Calculated properties

Formula  Space group  Case  Functional  Result
CaB4O7  Pmn21  holes  r2SCAN+SOC  thermoelectric power at 900 K and a carrier density of 1e+18 cm⁻³ 835 uV/K; thermoelectric power at 900 K and a carrier density of 1e+19 cm⁻³ 636 uV/K; thermoelectric power at 900 K and a carrier density of 1e+20 cm⁻³ 438 uV/K; thermoelectric power at 900 K and a carrier density of 1e+21 cm⁻³ 240 uV/K
Rb3(B12H12)Br  #166  electrons as charge carriers  HSE06+SOC  thermoelectric power at 900 K and a carrier density of 1e+18 cm⁻³ -528 uV/K; thermoelectric power at 900 K and a carrier density of 1e+19 cm⁻³ -332 uV/K; thermoelectric power at 900 K and a carrier density of 1e+20 cm⁻³ -152 uV/K